Simulation summary

Within DD-PBE0 on r2SCAN geometries, a single Co interstitial in amorphous SiOₓ, x = 1.75 (charge q = +1, E_F − E_VBM = E_g/2, mean of the per-cell minimum-energy sites) (remark: not checked against measurements; the glass is a bond-switching model) is found to have a solution energy with a gas-phase Co atom as reference of -0.77 eV. A Ga atom (bonded to 4 O; 2.87 Å from the defect) at interstitial H (charge -1; as a hydroxyl; nearest metals Zn at 2.5 Å, In at 2.6 Å, In at 2.7 Å, In at 2.7 Å and In at 2.7 Å) in a-InGaZnO4 obtained at a quenching rate of 3 K ps⁻¹ was studied in r²SCAN (remark: such values missed their lab check; a learned potential made the glass; metals trap two of the electrons, and in HSE06 such forms are almost never as stable as charge +1; includes a lasting rearrangement of the glass), where its nuclear quadrupole coupling constant C_Q of ⁷¹Ga equals -10.0 MHz and its quadrupolar asymmetry equals 0.53. A surface O atom (bonded to 3 Mo, and to W of the adsorbate; 0.2 Å above the adsorbate-free surface's top heavy atom) beside intact adsorbed WCl5 on Mo(110)-(2×1)-O (θ = 1/2, 3-fold hollow sites) (coverage 0.89 × 10¹⁴ cm⁻²) was studied in r2SCAN ΔSCF on r2SCAN+rVV10 geometries (remark: its lab check passed, but had no case like this; partly dissociated, with a bond stretched by over 18%; at best metastable, as a reacted form is lower; may include a change of magnetic state), where its O 1s core-level binding energy (CLBE, Fermi-level reference, aligned to one measured peak) equals 530.98 eV. Within rev-vdW-DF2, the band of the C-N stretch of N bonded to C and Mo (mixed with the Mo-N stretch of N bonded to C and Mo; the higher in wavenumber of 2 such; one mode per cell) at the reacting site after the step N-H* + Mo(NtBu)2(NMe2)2 → N-Mo(NtBu)2(NMe2)* + HNMe2 on β-Si3N4(0001) (NH2: 6.0 nm⁻², NH: 6.0 nm⁻²) (simulation cell of 1.5 nm²) (remark: not checked against measurements; the product may have lower forms) is found to have an infrared intensity I_⊥ (per cell, field perpendicular to the surface plane) of 47 km/mol. An O atom (bonded to 1 In and 2 Ga; 3.82 Å from the defect) at interstitial H (charge +1; as a hydroxyl; nearest metals Ga at 2.3 Å, Ga at 2.5 Å, Ga at 2.6 Å, Ga at 3.0 Å and Ga at 3.2 Å) in non-crystalline In-Ga oxide of metal composition In:Ga = 1:5 was studied in r²SCAN (remark: such values missed their lab check; a learned potential made the glass), where its ¹⁷O quadrupole coupling C_Q (eQV_zz/h) equals 5.00 MHz and its quadrupolar asymmetry equals 0.53. The C vacancy paired with a P dopant on a C site (V_C–P_C) in 4H-silicon carbide (P63mc, No. 186) (hk configuration on C sites, total magnetic moment 0 μ_B for q = +1 and 1 μ_B for q = 0) was studied in r²SCAN (remark: one charge is never the lowest (negative U); this method missed its lab check), where its E(+1/0) - E_VBM equals 1.81 eV and its E_CBM - E(+1/0) equals 0.80 eV. An N atom (in C3H8HfN; bonded to 2 C and Hf) of the adsorbed product of the step O-H* + (O)2Hf(NEtMe)2* → (O)3Hf(NEtMe)* + HNEtMe (earlier: Hf(NEtMe)4 binds at O-H and loses NEtMe as HNEtMe, then the grafted group loses NEtMe as HNEtMe to another O-H) on surface-hydroxylated m-HfO2(001) (7.6 OH_br/nm²) (coverage 0.95 × 10¹⁴ cm⁻²) was studied in r2SCAN ΔSCF on r2SCAN+rVV10 geometries (remark: its lab check passed, but had no case like this; the product may have lower forms), where its N 1s BE (vs. E_vac of the adsorbate-free surface, one-point calibration to experiment) equals 402.73 eV. the reaction of the F⁻ anion with SiF3–N(CH3)SiH3 (model compound for SiCN) that cleaves the Si–N linkage in water (3 additional explicit water molecules, 1 M etchant, associative mechanism) was studied in r2SCAN-D4/SMD//B3LYP-D4 (remark: this method missed its lab check), where its reactant-complex free energy at 25 °C, referenced to the free reactants equals 33.2 kJ mol⁻¹, its free energy of intermediate 1 (adduct) at 25 °C with respect to the separated reactants equals -21.8 kJ mol⁻¹, its ΔG of TS2 vs. separated reactants (Si–O formation, 25 °C) equals 9.6 kJ mol⁻¹, its Gibbs free energy change from the separated reactants to the second intermediate, an adduct, at 25 °C equals 3.7 kJ mol⁻¹, its free energy at 25 °C of the third activated complex (2 hydrogen transfers) with the separated reactants taken as zero equals -0.3 kJ mol⁻¹ and its Gibbs free energy of the third intermediate (adduct) relative to the separated reactants at 25 °C equals -57.2 kJ mol⁻¹. An ordered monolayer of the carboxylic acid C12H24O3 (R-COOH → RCOO* + H*, R = 11-hydroxyundecyl, H* on a surface anion) on rutile SnO2, clean (110) surface was studied in BEEF-vdW on rev-vdW-DF2 geometries (remark: not checked against measurements; sensitive to the slab's thickness; a small difference, which magnifies errors; at one density or more, not every molecule is bonded to the surface; at one density or more, protons moved, so the layer isn't quite the equation's product), where its ΔE per added molecule (3.11 → 4.66 molecules/nm², ΔE < 0 favorable) equals -1.2 eV. Within DD-PBE0 on HSE06 geometries, a substitutional Bi dopant paired with a substitutional Au dopant (Bi_Si–Au_Si) in diamond cubic silicon (spin-3/2 defect with charge +1 in a roughly C_3v configuration) (remark: the ground state is unsure) is found to have a total gold spin population of 0.42 electrons, a total bismuth spin population of 0.19 electrons and a total silicon spin population of 2.38 electrons. Within HSE06 on r2SCAN geometries, a Ga atom (bonded to 4 O at 1.83 to 1.90 Å) in non-crystalline Ga-Zn oxide of metal composition Ga:Zn = 5:1 (defect-free quenched configuration #4) (remark: such values missed their lab check; a learned potential made the glass) is found to have a nuclear quadrupole coupling constant C_Q of ⁷¹Ga of 27.8 MHz. An N atom (bonded to 2 C and Sb) of intact adsorbed Sb(NMe2)3 on uncovered (111) face of copper (coverage 1.14 × 10¹⁴ cm⁻²) was studied in r2SCAN ΔSCF on r2SCAN+rVV10 geometries (remark: its lab check passed, but had no case like this), where its N 1s core-level binding energy (CLBE, Fermi-level reference, aligned to one measured peak) equals 397.54 eV.